Task: estimate the HSE06+D3 result for C14H16Cl2N2O6 (No. 2) (at 0.5 GPa).
Answer: calculated band gap 2.51 eV

Task: estimate the r2SCAN result for VRh8 (No. 139) (at 9 GPa).
Answer: volume 13.2 Å³ per atom

Task: estimate the MACE-MPA-0 (machine-learned potential) result for La2CuP2O (No. 12).
Answer: shear modulus (Hill average) 45.28 GPa, Young's modulus (Hill average) 116.2 GPa, Poisson's ratio (Hill average) 0.283, longitudinal speed of sound in a polycrystal 5.079 km/s, transverse speed of sound in a polycrystal 2.796 km/s and elastic Debye temperature 341.6 K

Task: estimate the PBEsol result for FePt3B4 (Pmm2).
Answer: volume 9.9 Å³ per atom

Q: What does rVV10 give for C2H6Cl2SO (No. 4) (at 2 GPa)?
A: The volume is 11.2 Å³ per atom.

Q: What does r2SCAN give for As2S2Se (Immm)?
A: The calculated band gap is 0.00 eV.
Measurements on As2S2Se (amorphous) find an optical gap of 1.79 eV (298 K, glass; edge at 15% transmission, 0.178 cm thick (absorption about 8 cm-1), optical transmission).

Q: What does PBEsol give for WPd12 (No. 204)?
A: The lowest optical phonon at the zone centre (negative if imaginary) is 81.35 cm⁻¹.

Q: What does SCAN give for Hf3SnO8 (P-4m2)?
A: The calculated band gap is 3.20 eV.

Q: What does PBEsol give for LuSiO (No. 166) (shear strain of +3.38% between the [11-20] and [1-100] directions)?
A: The hole mass (harmonic mean over directions) is 0.711 m_e, the energy relative to the unstrained cell is 3.762 meV/atom and the shear stress is 2.241 GPa.

Task: estimate the r2SCAN result for MgZnGe (No. 194).
Answer: bulk modulus 62 GPa

Task: estimate the r2SCAN result for Pb2Cr3As2O2 (I-4m2) (-1% biaxial strain in the (001) plane) (remark: doubtful: it relaxed to a cell whose proportions differ from the given one's by over 8%).
Answer: calculated band gap 0.00 eV

Task: estimate the HISS result for Co2RuAl4 (R3m).
Answer: magnetic moment 0.70 μB per atom

Q: What does LDA give for β-CsPbBr3 ([001] axis strained uniaxially by -1%)?
A: The electron effective mass is 0.22 electron masses.

Task: estimate the PBEsol result for Pr2O2S (No. 164) (biaxially strained by +1% in the (11-20) plane).
Answer: strain normal to the (11-20) plane -0.761 %

Task: estimate the r2SCAN result for Zr3Si5C8 (No. 156).
Answer: formation energy -0.14 eV per atom

Task: estimate the PBEsol result for SnWS4 (No. 115).
Answer: calculated band gap 0.00 eV

Q: What does revTPSS give for VHf2TaSi4 (No. 47) (at 3 GPa)?
A: The density of states within about 0.2 eV of the Fermi level is 0.485 states/eV per atom.

Task: estimate the r2SCAN+D3(BJ) result for CuBi (No. 51) ((001) biaxial strain, ε∥ = +2%, ε⊥ = 0).
Answer: mean distance to the nearest neighbour 2.659 Å, shortest distance from Cu to its first shell of neighbours 2.591 Å and longest distance from Cu to its first shell of neighbours 3.223 Å

Task: estimate the r2SCAN result for Cu3SbS4 (No. 215).
Answer: density of states within about 0.2 eV of the Fermi level 0.221 states/eV per atom

Q: What does PBEsol+SOC give for Ru2Co3PtAl6 (No. 123)?
A: The density of states within about 0.4 eV of the Fermi level is 0.551 states/eV per atom, the largest spin moment on one atom is 0.252 μB and the largest orbital moment on one atom, in size is 0.011 μB.

Q: What does PBEsol give for ordered MoIn0.5Ga0.5O4 (No. 44)?
A: The calculated band gap is 0.00 eV.

Task: estimate the r2SCAN result for GaCoF6 (No. 148) (uniaxial ε_[0001] = +1.5%, ε⊥ = 0).
Answer: mean distance to the nearest neighbour 1.903 Å, shortest distance from Ga to its first shell of neighbours 1.901 Å and longest distance from Ga to its first shell of neighbours 1.901 Å

Task: estimate the r2SCAN+rVV10 result for PbInN (No. 129).
Answer: density 9.249 g/cm³, mean distance to the nearest neighbour 2.183 Å, lattice constant a 3.899 Å, lattice constant c 7.938 Å and mean distance from the Pb site to its 5 nearest neighbours 2.671 Å

Q: What does LAK give for a sheet of CrOCl (+1% uniaxial strain in its plane, at right angles to a shortest lattice vector)?
A: The electron affinity is 4.92 eV.

Q: What does HSE06 give for In7Te (No. 225) ([110] axis strained uniaxially by +0.75%)?
A: The calculated band gap is 0.00 eV.

Task: estimate the SOGGA result for Ga4NP2As (No. 8).
Answer: formation energy -0.28 eV per atom

Task: estimate the rev-vdW-DF2 result for 1T-TiTe2 (No. 164).
Answer: formation energy -0.72 eV per atom
Experiment gives it a formation enthalpy of -50.9 kcal/mol, or -0.736 eV/atom.

Task: estimate the MS1 result for TaTe2 (No. 42).
Answer: density of states within about 0.2 eV of the Fermi level 0.855 states/eV per atom and mean Fermi velocity 2.845 10⁵ m/s

Q: What does optB86b-vdW give for PdAg2CuIn2 (No. 156) (constrained to the NiAg2CuIn2 lattice)?
A: The density of states within about 0.2 eV of the Fermi level is 0.252 states/eV per atom.

Q: What does r2SCAN give for MnCo2B4 (Immm) (spins 90° spiral) (remark: doubtful)?
A: The energy relative to the parallel start is 10.50 meV per Mn atom.

Task: estimate the r2SCAN result for TaNbO5 (No. 26).
Answer: lattice constant a 3.557 Å, lattice constant b 12.12 Å, lattice constant c 5.603 Å, density 4.867 g/cm³ and mean distance to the nearest neighbour 1.855 Å

Task: estimate the r2SCAN+rVV10 result for NiN4H6O4 (No. 12) (at 2 GPa).
Answer: lattice constant a 6.182 Å, lattice constant b 8.392 Å, lattice constant c 4.603 Å, density 2.578 g/cm³, mean distance to the nearest neighbour 1.170 Å and shortest distance from Ni to its first shell of neighbours 1.884 Å